DFT results

## Cs4BeGa3Ti3O12(AsO4) in P1
DFT (r2SCAN) results
formation energy from the elements: -2.48 eV atom⁻¹

## PbHf2GeTe2 in P63/mmc
r²SCAN+rVV10 results
crystal density: 9.44 g/cc
energy above the lowest-energy combination of other phases: 87 meV/atom
atomization energy per atom: 4.92 eV atom⁻¹
N(E_F): 0.34 per eV per atom